First-principles data

| Formula | System | Method | Remark | Reaction enthalpy at 298 K [eV] |
|---|---|---|---|---|
| the reaction Ru(chd)(CO)3(g) + 4/3 O3(g) → Ru(s) + C6H6(g) + 3 CO2(g) + H2O(g) | chd: 1,3-cyclohexadiene | CCSD(T) with measured sublimation enthalpies | - | -11.66 |
| the reaction WOF4(g) + 2/3 CH3CH2OH(g) → W(s) + 1/3 CO2(g) + CO(g) + 4 HF(g) | - | ωB97M(2) with measured sublimation enthalpies | the same calculation in ωB97M-V missed its lab check | 3.53 |
| reaction Pt(CH3)2(cod)(g) + CH3CH2OH(g) → Pt(s) + cod(g) + CH3CHO(g) + 2 CH4(g) | cod: 1,5-cyclooctadiene | ωB97M-V with measured sublimation enthalpies | this method missed its lab check | -1.52 |
| the reaction Ir(MeCp)(chd)(g) + 9/2 CH3OH(g) → Ir(s) + 6 C2H4(g) + 9/2 HCHO(g) | chd: 1,3-cyclohexadiene | ωB97M(2) with measured sublimation enthalpies | the same calculation in ωB97M-V missed its lab check | 6.27 |
| reaction 1/2 [RhCl(PF3)2]2(g) + 1/3 AlH3(N(CH3)3)(g) → Rh(s) + 1/3 AlCl3(g) + 1/3 N(CH3)3(g) + 2 PF3(g) + 1/2 H2(g) | - | ωB97M(2) with measured sublimation enthalpies | the same calculation in ωB97M-V missed its lab check | 0.20 |
| reaction Ni(iPr-dad)2(g) + 10 CH3CH(CH3)OH(g) → Ni(s) + 10 CH3C(CH3)O(g) + 4 HCN(g) + 12 CH4(g) | iPr-dad: 1,4-diisopropyl-1,4-diazabutadiene | ωB97M-V with measured sublimation enthalpies | this method missed its lab check | 1.92 |
| reaction 2 Ni(PF3)4(g) + 3/2 [AlCl3]2(g) + 9/2 H2(g) → Ni2Al3(s) + 8 PF3(g) + 9 HCl(g) | - | ωB97M(2) with measured sublimation enthalpies and rev-vdW-DF2's formation energy of the solid | the same calculation in ωB97M-V missed its lab check | 15.68 |
| the reaction MoO2Br2(g) + 5/3 BH3(g) → Mo(s) + 2/3 BBr3(g) + BH2OH(g) + H2O(g) | - | CCSD(T) with measured sublimation enthalpies | - | -3.21 |
| reaction Ti(CH3)2Cp2(g) + Si2H6(g) → TiSi2(s) + 4 CH3CCH(g) + 3 H2(g) | - | ωB97M-V with measured sublimation enthalpies and rev-vdW-DF2's formation energy of the solid | this method missed its lab check | 4.65 |
| reaction Co(acac)2(g) → Co(s) + 3 C2H4(g) + 4 CO(g) + H2(g) | acac: acetylacetonate | ωB97M(2) with measured sublimation enthalpies | the same calculation in ωB97M-V missed its lab check | 5.11 |
| the reaction 1/2 [Cu(Me-amd)]2(g) + 1/8 O2(g) → Cu(s) + 3/4 HMe-amd(g) + 1/4 CH3NC(CH3)NCO(g) | HMe-amd: N,N'-dimethylacetamidine, Me-amd: N,N'-dimethylacetamidinate | ωB97M(2) with measured sublimation enthalpies | the same calculation in ωB97M-V missed its lab check | -0.44 |